Pd4GeSi3 (Pm) / DFT-r2SCAN / density of states within about 0.2 eV of the Fermi level: 0.222 states/eV per atom
GeSb2S4, sheet, on the lattice of GeSb2Se4 / DFT (LDA) (remark: doubtful) / density of states within about 0.2 eV of the Fermi level: 0.143 states/eV per atom
TaNb$_2$C$_3$ (No. 164), under biaxial strain of +1.6% in the (0001) plane, other dimensions fixed / DFT-PBE / density of states within about 0.2 eV of the Fermi level: 0.359 states/eV per atom / energy relative to the unstrained cell: 11.67 meV/atom / mean in-plane stress, positive in tension: 10.90 GPa
Cu3Zn2Al (P4/mmm) / DFT-PBE / density of states within about 0.2 eV of the Fermi level: 0.236 states/eV per atom
Sr2ZrFeO6 (Fm-3m), +1.6% uniaxial strain along [110] / DFT-PBEsol / density of states within about 0.2 eV of the Fermi level: 0.363 states/eV per atom / spin polarisation near the Fermi level: -99.97 % / largest spin moment on one atom: 1.688 μB
CSi$_7$ (No. 8), (001) biaxial strain, ε = -0.75% / GFN1-xTB (tight binding) / density of states within about 0.2 eV of the Fermi level: 0.036 states/eV per atom / energy relative to the unstrained cell: 1.205 meV/atom / mean in-plane stress, positive in tension: -1.377 GPa
Ag5NiSn2 (Pmm2), at 3 GPa / DFT (LDA) / density of states within about 0.2 eV of the Fermi level: 0.327 states/eV per atom
ordered GaP$_{0.5}$Sb$_{0.5}$ (No. 156), in the In$_2$PSb lattice / DFT-PBEsol / density of states within about 0.2 eV of the Fermi level: 0.092 states/eV per atom / shear modulus (Hill average): 25.48 GPa / Young's modulus (Hill average): 52.87 GPa / elastic constant C11: 53.92 GPa / elastic constant C12: 5.08 GPa / elastic constant C13: -2.39 GPa
CrTaS$_4$ (No. 187), (0001) biaxial strain, ε = +3% / DFT-PBE / density of states within about 0.2 eV of the Fermi level: 0.514 states/eV per atom
ThRu$_2$Ga$_2$ (No. 139) / DFT-PBEsol / density of states within about 0.2 eV of the Fermi level: 0.441 states/eV per atom
NbHfCSn (No. 160), under 1 GPa / DFT-PBE / density of states within about 0.2 eV of the Fermi level: 0.519 states/eV per atom / mean Fermi velocity: 2.807 10⁵ m/s
ordered Sn$_{0.4}$Si$_{0.6}$ (No. 44), sheared by +1.5% between the [100] and [001] axes / DFT-r2SCAN / density of states within about 0.2 eV of the Fermi level: 0.050 states/eV per atom
TiNbO4 (P-4m2), on the lattice of ScNbO4 / DFT-PBEsol / density of states within about 0.2 eV of the Fermi level: 0.684 states/eV per atom / spin polarisation near the Fermi level: 85.00 % / largest spin moment on one atom: 0.474 μB
AgCu$_2$AuSn$_2$ (No. 107), under 1.5 GPa / DFT-PBEsol / density of states within about 0.2 eV of the Fermi level: 0.309 states/eV per atom
VMoN$_2$ (No. 194), in the MnMoN$_2$ lattice / DFT-PBEsol / density of states within about 0.2 eV of the Fermi level: 0.426 states/eV per atom
Ge$_2$V$_2$Te$_5$ (No. 164) / DFT (LDA) / density of states within about 0.2 eV of the Fermi level: 0.915 states/eV per atom / spin polarisation near the Fermi level: 95.69 % / largest spin moment on one atom: 2.012 μB
W$_2$MoGe$_3$Si$_3$ (No. 8), ε = +1.5% along [001], all other strain components zero / DFT-PBEsol / density of states within about 0.2 eV of the Fermi level: 0.158 states/eV per atom / energy relative to the unstrained cell: 4.265 meV/atom / uniaxial stress, positive in tension: 6.380 GPa
AlMo (No. 65) / rev-vdW-DF2 / density of states within about 0.2 eV of the Fermi level: 0.456 states/eV per atom
Pd2Au (Immm), +2.25% shear strain between [100] and [010] / DFT-PBE / density of states within about 0.2 eV of the Fermi level: 1.378 states/eV per atom / energy relative to the unstrained cell: 1.772 meV/atom / shear stress: 1.558 GPa
TiVRe (No. 74) / DFT (LDA) / density of states within about 0.2 eV of the Fermi level: 0.516 states/eV per atom
TiTaRu$_2$ (No. 123) / DFT-PBE / density of states within about 0.2 eV of the Fermi level: 0.770 states/eV per atom / mean Fermi velocity: 3.467 10⁵ m/s
NbMoSe$_3$Te (No. 156), (0001) biaxial strain, ε = -1% / r²SCAN+D3(BJ) / density of states within about 0.2 eV of the Fermi level: 0.570 states/eV per atom / energy relative to the unstrained cell: 3.074 meV/atom / mean in-plane stress, positive in tension: -1.962 GPa
Os (P63/mmc), +1% biaxial strain in the (11-20) plane / DFT-PBE / density of states within about 0.2 eV of the Fermi level: 0.629 states/eV per atom / mean Fermi velocity: 7.603 10⁵ m/s / energy relative to the unstrained cell: 7.515 meV/atom / mean in-plane stress, positive in tension: 8.349 GPa
WPI (No. 187) / DFT (LDA) / density of states within about 0.2 eV of the Fermi level: 0.558 states/eV per atom
TaVSe$_5$ (No. 107) / DFT (LDA) / density of states within about 0.2 eV of the Fermi level: 0.672 states/eV per atom
ordered TiSe$_{0.5}$S$_{0.5}$ (No. 25), (010) biaxial strain, ε = +3.6% / DFT (LDA) (remark: doubtful) / density of states within about 0.2 eV of the Fermi level: 0.187 states/eV per atom
Co$_4$HfNbSi$_4$ (No. 65), (010) biaxial strain, ε = +2.4% / DFT-r2SCAN / density of states within about 0.2 eV of the Fermi level: 0.518 states/eV per atom / energy relative to the unstrained cell: 17.75 meV/atom / mean in-plane stress, positive in tension: 8.355 GPa
Mo$_5$RuAl$_2$ (No. 115), (110) biaxial strain, ε = +0.8% / DFT-PBEsol (remark: doubtful) / density of states within about 0.2 eV of the Fermi level: 0.600 states/eV per atom
MgScCH (P4/mmm) / DFT-PBE / density of states within about 0.2 eV of the Fermi level: 0.138 states/eV per atom
Li$_2$AgIn (No. 216) / rev-vdW-DF2 / density of states within about 0.2 eV of the Fermi level: 0.326 states/eV per atom / mean Fermi velocity: 10.32 10⁵ m/s / shear modulus (Hill average): 18.58 GPa / Young's modulus (Hill average): 49.03 GPa / elastic constant C11: 53.51 GPa / elastic constant C12: 41.09 GPa
Sn$_3$Si$_2$C$_3$ (No. 156), in the Ge$_3$Si$_2$C$_3$ lattice / DFT-PBE / density of states within about 0.2 eV of the Fermi level: 0.241 states/eV per atom
θ-dinickel silicide / DFT (LDA) / density of states within about 0.2 eV of the Fermi level: 0.532 states/eV per atom